First-principles data

formula & symmetry & case & theory & remark & energy of formation [eV] \\
\hline
Ti$_{2}$NbTa$_{2}$C$_{5}$ & No. 166 & neutral Ti vacancy (VTi), supercell size: 40 atoms, reference: pure elements & PET-MAD-S 1.6 (machine-learned potential) & - & 7.62 \\
Hf3CuZn8 & Cm & neutral Zn vacancy (site 2 of 4), 36-atom cell, from the pure elements & PET-OMAD-S (machine-learned potential) & - & 1.73 \\
Nb$_{5}$W$_{3}$ & No. 123 & neutral Nb vacancy (VNb) (site 1 of 3), niobium-rich, 32 atoms/cell & r2SCAN+SOC & doubtful: it includes the strain energy of another functional's geometry & 5.04 \\
PdAu$_{3}$Al & No. 12 & neutral Pd vacancy (VPd), supercell size: 30 atoms, reference: pure elements & r2SCAN & - & 1.39 \\
TaSn$_{2}$S$_{3}$Se$_{3}$ & No. 156 & neutral antisite Se on the Sn sublattice (SeSn) (site 2 of 2), supercell size: 36 atoms, reference: pure elements & rMS-RPBEl & doubtful: it includes the strain energy of another functional's geometry & 1.93 \\
PtSeTe & No. 164 & neutral interstitial Te (Te$_{\mathrm{i}}$), supercell size: 24 atoms, reference: pure elements & LDA & doubtful: it includes the strain energy of another functional's geometry & 2.59 \\
Zr2O & P-3m1 & neutral O vacancy, 27-atom cell, O-rich & r2SCAN & - & 5.38 \\
SrRhAs & P63/mmc & neutral As vacancy, 24-atom cell, from the pure elements & PBEsol & - & 3.12 \\